DFT results

1. tetragonal V2SiO5 in I4_1/amd, No. 141, -3% strain applied along the [001] axis: MACE-MPA-0 (machine-learned potential) (remark: without LO-TO splitting) ω_max(Γ) 898 cm^-1
2. VCo3Al2 in P4/mmm, -1.2% uniaxial strain along [001]: r2SCAN (remark: without LO-TO splitting) ω_max(Γ) 369 cm^-1